Simulation summary

r2SCAN gives the double hexagonal close-packed FeH (11$\bar{2}$0) surface (3.9 Å thick film) an E$_{vac}$ − E$_F$ of 3.56 eV.